We ran r2SCAN on Zn segregated to the (21-31) twin boundary in hexagonal close-packed Ru (1.07 solute atoms per nm²) (remark: this method missed its lab check) and found that its segregation energy from its most stable site in bulk Ru (negative if bound) (most stable site) is -0.63 eV.
When gaseous Mo(acac)3⁻ (triplet, anion of: tris(acetylacetonato)molybdenum) is calculated with ωB97X-D3(BJ), the Hirshfeld charge on the Mo atom is 0.64 e, the least positive Hirshfeld charge on one acetylacetonato ligand is -0.85 e, the most positive Hirshfeld charge on one acetylacetonato ligand is -0.40 e, the Hirshfeld spin population on the Mo atom is 2.27, the lowest Hirshfeld spin population on one acetylacetonato ligand is -0.57 and the highest Hirshfeld spin population on one acetylacetonato ligand is 0.15.
When an O atom (bonded to 2 In and 2 Zn; 2.66 Å from the defect) at interstitial H (charge -1; as H on metal; nearest metals In at 1.9 Å, In at 2.0 Å, In at 2.9 Å, Zn at 3.1 Å and Zn at 3.4 Å) in amorphous In-Zn oxide (In:Zn = 5:1) is calculated with LAK on r2SCAN geometries (remark: such values missed their lab check; a learned potential made the glass; usually not the lowest form at this charge), the quadrupole coupling C_Q of ¹⁷O is -1.86 MHz.
When the band of the bend of OH bonded to two Zn (the lower in wavenumber of 2 such; one mode per cell) at the reacting site before the step O-AlCl2* + H2O → O-AlCl(OH)* + HCl (earlier: AlCl3 monomer binds at O-H and loses Cl as HCl) on OH-terminated amorphous InGaZnO4 (6.9 OH nm⁻²) (1.2 nm² cell) is calculated with rev-vdW-DF2 (remark: not checked against measurements; one small patch, and a learned potential made the glass), the infrared intensity (per cell, field normal to the surface) is 0.4 km/mol.
When O on As's site next to Si on Ga's site in zinc-blende GaAs [F-43m] (charge -1, spin 1/2, about Cs symmetry, nucleus: As with 4 Ga at 2.44 to 2.68 Å, 2.68 Å from the atom with the most spin, mean of 2 alike) is calculated with r2SCAN on HSE06 geometries (remark: this charge is never the stable one; the isotropic part lacks core polarization; in a test radical the isotropic part was over 25% off the all-electron value), the isotropic ⁷⁵As hyperfine coupling a is 296 MHz and the axial ⁷⁵As hyperfine coupling b (A∥ = a + 2b) is 11.4 MHz.
We ran r2SCAN+rVV10 on a gain peak (mostly the antisymmetric stretch of H bonded to two Si) in the infrared difference spectrum (after less before, reacting groups only, field normal to the surface, 20 cm-1 line width) of the step Si2H6(g) → Si2H5* + H* (at the two atoms of one dimer (bare Si and bare Ge)) on clean Si(001)-(2×1) surface (2.4 nm² cell) (remark: not checked against measurements; the product may have lower forms) and found that its infrared intensity gained (per cell, as that of one line of the same height) is 100 km/mol.
We ran r2SCAN on an O atom (bonded to 3 Ga; 3.14 Å from the defect) at interstitial H (charge -1; as a hydroxyl; nearest metals Ga at 2.4 Å, Ga at 2.7 Å, In at 2.7 Å, Ga at 2.8 Å and In at 3.2 Å) in amorphous In-Ga oxide (In:Ga = 1:5) (remark: such values missed their lab check; a learned potential made the glass; it may ionize in a larger cell; metals trap two of the electrons, and in HSE06 such forms are almost never as stable as charge +1) and found that its quadrupole coupling C_Q of ¹⁷O is 4.28 MHz and its field-gradient asymmetry η is 0.35.
When an O atom (bonded to 3 In; 3.81 Å from the defect) at interstitial H (charge -1; as H on metal; nearest metals In at 1.8 Å, In at 2.1 Å, Zn at 3.0 Å, In at 3.1 Å and In at 3.4 Å) in amorphous indium gallium zinc oxide with an atomic ratio of In:Ga:Zn = 4:1:1 is calculated with HSE06 on r2SCAN geometries (remark: such values missed their lab check; a learned potential made the glass; usually not the lowest form at this charge), the quadrupole coupling C_Q of ¹⁷O is 3.63 MHz.